First-principles data

According to DFT (PBEsol), WGe2 (space group I4/mmm, no. 139) (under an applied pressure of 3 GPa) has a lattice parameter a of 3.289 angstrom, a c of 8.154 angstrom, a crystal density of 12.39 g/cc, a ⟨dNN⟩ of 2.667 angstrom, a minimum first-shell coordination distance d_min of Ge of 2.661 angstrom and a maximum first-shell Ge–neighbour separation r_max of 2.746 angstrom. In the lab, WGe2 (MoSi2 type, I4/mmm) at ambient pressure shows a density of 12.1 g/cm³ (X-ray density, Ge-rich limit of homogeneity range, X-ray powder diffraction). In the lab, WGe2 (β, MoSi2 type, I4/mmm) shows a = 3.32, c = 8.192 Å (synthesised at high pressure).
At the DFT (r2SCAN) level, AlB2As3 (space group Cmc21) (at 16 GPa) shows a lattice parameter a of 3.388 angstrom, a unit-cell parameter b of 18.54 angstrom, a c of 5.586 angstrom, a crystal density of 5.175 g/cc and a ⟨dNN⟩ of 2.061 angstrom.